At the LDA level, a neutral molybdenum vacancy defect (Vac<sub>Mo</sub>) in 2H-MoS<sub>2</sub> [P6<sub>3</sub>/mmc] (24-site supercell, μ_Mo at the Mo-rich limit) (remark: doubtful: it includes the strain energy of another functional's geometry) shows a formation energy E<sub>f</sub> of 7.15 eV. According to PBE, a neutral oxygen vacancy defect (Vac<sub>O</sub>) (4-fold site) in m-ZrO<sub>2</sub> (cell size N<sub>atoms</sub> = 24) has an average outward displacement of the defect's nearest neighbors of 0.004 angstrom and a maximum displacement of a host atom from its unrelaxed position of 0.074 angstrom. According to HSE06, tellurium at the sulfur position (Te<sub>S</sub>) in a sheet of WS<sub>2</sub> (tungsten sulfide) (1 out of 24) has a computed widest band gap in the vicinity of the Fermi level of 2.507 eV and a computed energy of the lowest unoccupied state relative to the highest occupied state of 2.507 eV. According to PET-OMat-S (machine-learned potential), Ti<sub>2</sub>Mo<sub>2</sub>CN(100) [Imm2] (slab thickness = 4.2 Å) has a γ<sub>surf</sub> of 1.93 J m⁻².